With r2SCAN, we obtain for orthorhombic intermetallic Au₃In₂Sn (Immm) an electronic density of states at the Fermi level N(EF) of 0.36 per eV per atom.